Simulation summary

tetragonal SrCa2Au3(110) surface (P4/mmm, tetragonal), t_film = 5.1 Å by r2SCAN (remark: doubtful) -> N(E) within ~0.2 eV of E_F 0.754 states/eV per atom
tetragonal Zr4CN3(110) surface (P4/mmm, tetragonal), t_film = 4.6 Å by PBEsol -> N(E) within ~0.2 eV of E_F 0.423 states/eV per atom
cubic ScHfIrCu (F-43m, cubic) by r2SCAN -> N(E) within ~0.2 eV of E_F 0.625 states/eV per atom, ⟨v_F⟩ 4.283 10⁵ m/s
tetragonal WPtCu(100) surface (P4/nmm, tetragonal), t_film = 4.1 Å by vdW-DF -> N(E) within ~0.2 eV of E_F 0.784 states/eV per atom
hexagonal Ca2Zn3Al(10-10) surface (P63/mmc, hexagonal), t_film = 4.8 Å by PBEsol (remark: doubtful) -> N(E) within ~0.2 eV of E_F 0.767 states/eV per atom
tetragonal CrSi (chromium monosilicide) (P4/nmm, tetragonal), (101) slab, t_film = 10.3 Å by HSE06 -> N(E) within ~0.2 eV of E_F 0.261 states/eV per atom
VNbO4 (Cmm2) by r2SCAN -> N(E) within ~0.2 eV of E_F 0.401 states/eV per atom, degree of spin polarisation around E_F 82.61 %, largest local spin magnetic moment μ_spin 1.623 μB
tetragonal HfNbAu(100) surface (P4/nmm, tetragonal), t_film = 8.5 Å by HSE06 (remark: doubtful: the average over energy may be far from the value at the Fermi level itself, and can even change the other way) -> N(E) within ~0.2 eV of E_F 0.541 states/eV per atom